Simulation summary

## zinc-blende GaP (space group F-43m), N on P's site, in its lowest form at each charge
r2SCAN results
remark: not checked against measurements
isotropic elastic dipole in charge state 0 (positive for lattice expansion): -11.9 eV

## rock salt tantalum monocarbide (space group Fm3̄m), Ge on the Ta site (Ge_Ta)
RPBE results
remark: not checked against measurements
triply degenerate eigenvalue of the elastic dipole tensor (> 0 for dilatation of the crystal): 1.4 eV

## MgO (space group Fm-3m), interstitial Cu, in the lowest form on its migration path
HSE06 results
remark: not checked against measurements
triply degenerate eigenvalue of the elastic dipole tensor (q = +1, E_F = E_v, > 0 for dilatation of the crystal): 21.4 eV

## B2 nickel monoaluminide, Ta on the Al site (Ta_Al)
PBEsol results
remark: not checked against measurements
triply degenerate eigenvalue of the elastic dipole tensor (> 0 for dilatation of the crystal): 7.0 eV

## Ta (space group Im-3m), W on Ta's site
r2SCAN results
remark: the same calculation in PBEsol missed its lab check
triply degenerate eigenvalue of the elastic dipole tensor (> 0 for dilatation of the crystal): -3.1 eV

## c-boron arsenide, As vacancy (V_As), most stable geometry for each charge state
r2SCAN results
remark: the same atoms are lower as another defect; not checked against measurements
triply degenerate eigenvalue of the elastic dipole tensor (q = +1, E_F = E_v, > 0 for dilatation of the crystal): -1.0 eV

## zinc-blende SiGe (space group F-43m), interstitial W, an ordered alloy, in its lowest form at each charge
DD-r2SCAN results
remark: not checked against measurements
isotropic elastic dipole in charge state 0 (positive for lattice expansion): 2.7 eV

## copper (Cu), substitutional P (P_Cu)
RPBE results
remark: the same calculation in PBEsol missed its lab check
triply degenerate eigenvalue of the elastic dipole tensor (> 0 for dilatation of the crystal): 0.7 eV

## tungsten (W), substitutional Nb (Nb_W)
r2SCAN results
remark: the same calculation in PBEsol missed its lab check
triply degenerate eigenvalue of the elastic dipole tensor (> 0 for dilatation of the crystal): 3.3 eV

## metallic rhodium (Rh), substitutional Mn (Mn_Rh)
r2SCAN results
remark: the same calculation in PBEsol missed its lab check
triply degenerate eigenvalue of the elastic dipole tensor (> 0 for dilatation of the crystal): 0.1 eV

## L12 scandium trialuminide, Zr on the Sc site (Zr_Sc)
RPBE results
remark: not checked against measurements
triply degenerate eigenvalue of the elastic dipole tensor (> 0 for dilatation of the crystal): -0.3 eV

## molybdenum (Mo), interstitial He (Heᵢ), minimum-energy geometry along the jump path
r2SCAN results
remark: the same calculation in PBEsol missed its lab check
triply degenerate eigenvalue of the elastic dipole tensor (> 0 for dilatation of the crystal): 10.5 eV

## rock salt titanium monocarbide, Re on the Ti site (Re_Ti)
RPBE results
remark: not checked against measurements
triply degenerate eigenvalue of the elastic dipole tensor (> 0 for dilatation of the crystal): -2.5 eV

## gold (Au), substitutional Pt (Pt_Au)
RPBE results
remark: the same calculation in PBEsol missed its lab check
triply degenerate eigenvalue of the elastic dipole tensor (> 0 for dilatation of the crystal): -2.3 eV

## B2 RuAl (space group Pm-3m), Pt on Ru's site
RPBE results
remark: not checked against measurements
triply degenerate eigenvalue of the elastic dipole tensor (> 0 for dilatation of the crystal): 1.3 eV

## bcc iron, substitutional Sb (Sb_Fe)
RPBE results
remark: this method missed its lab check
triply degenerate eigenvalue of the elastic dipole tensor (> 0 for dilatation of the crystal): 12.6 eV

## silicon (Si), interstitial Pd (Pdᵢ), minimum-energy geometry along the jump path
r2SCAN results
remark: this method missed its lab check
isotropic elastic dipole in charge state 0 (positive for lattice expansion): 4.7 eV

## niobium metal (Nb), substitutional Mg (Mg_Nb)
r2SCAN results
remark: the same calculation in PBEsol missed its lab check
triply degenerate eigenvalue of the elastic dipole tensor (> 0 for dilatation of the crystal): 2.1 eV

## calcium fluoride (CaF₂) (space group Fm3̄m), native F interstitial (Fᵢ), most stable geometry for each charge state
r2SCAN results
remark: not checked against measurements
triply degenerate eigenvalue of the elastic dipole tensor (q = -1, E_F = E_v, > 0 for dilatation of the crystal): 4.7 eV

## fluorite-type CoSi2 (space group Fm-3m), Cu on Co's site
r2SCAN results
remark: not checked against measurements
triply degenerate eigenvalue of the elastic dipole tensor (> 0 for dilatation of the crystal): 3.9 eV

## nickel (Ni), substitutional Nb (Nb_Ni)
RPBE results
remark: this method missed its lab check
triply degenerate eigenvalue of the elastic dipole tensor (> 0 for dilatation of the crystal): 7.1 eV

## aluminum arsenide (AlAs), As vacancy (V_As), most stable geometry for each charge state
HSE06 results
remark: not checked against measurements
triply degenerate eigenvalue of the elastic dipole tensor (q = +3, E_F = E_v, > 0 for dilatation of the crystal): 9.3 eV

## elemental silver (Ag), interstitial F (Fᵢ), minimum-energy geometry along the jump path
RPBE results
remark: a doubtful electronic state; the same calculation in PBEsol missed its lab check
triply degenerate eigenvalue of the elastic dipole tensor (> 0 for dilatation of the crystal): 9.9 eV

## aluminum (Al), substitutional Ti (Ti_Al)
RPBE results
remark: the same calculation in PBEsol missed its lab check
triply degenerate eigenvalue of the elastic dipole tensor (> 0 for dilatation of the crystal): -0.3 eV

## gallium(III) arsenide (GaAs), N on the As site (N_As), most stable geometry for each charge state
DD-r2SCAN results
isotropic elastic dipole in charge state 0 (positive for lattice expansion): -13.7 eV

## zinc blende ZnS, Cu on the Zn site (Cu_Zn), most stable geometry for each charge state
r2SCAN results
remark: not checked against measurements
triply degenerate eigenvalue of the elastic dipole tensor (q = -1, E_F = E_v, > 0 for dilatation of the crystal): -2.5 eV

## CaF2-type nickel disilicide, Sn on the Si site (Sn_Si)
RPBE results
remark: not checked against measurements
triply degenerate eigenvalue of the elastic dipole tensor (> 0 for dilatation of the crystal): 10.4 eV

## 3C-SiC (space group F-43m), interstitial Ru, in the lowest form on its migration path
HSE06 results
remark: a rival form or path lies close; not checked against measurements
triply degenerate eigenvalue of the elastic dipole tensor (q = +2, E_F = E_v, > 0 for dilatation of the crystal): 17.8 eV

## c-boron nitride, native B interstitial (Bᵢ), most stable geometry for each charge state
DD-r2SCAN results
remark: not checked against measurements
triply degenerate eigenvalue of the elastic dipole tensor (q = +3, E_F = E_v, > 0 for dilatation of the crystal): 20.2 eV

## iridium (Ir), substitutional Re (Re_Ir)
r2SCAN results
remark: the same calculation in PBEsol missed its lab check
triply degenerate eigenvalue of the elastic dipole tensor (> 0 for dilatation of the crystal): 0.7 eV

## rock-salt TiN (space group Fm-3m), Cr on Ti's site
RPBE results
remark: not checked against measurements
triply degenerate eigenvalue of the elastic dipole tensor (> 0 for dilatation of the crystal): -2.3 eV

## rock salt zirconium mononitride, interstitial O (Oᵢ), minimum-energy geometry along the jump path
RPBE results
remark: not checked against measurements
triply degenerate eigenvalue of the elastic dipole tensor (> 0 for dilatation of the crystal): 17.4 eV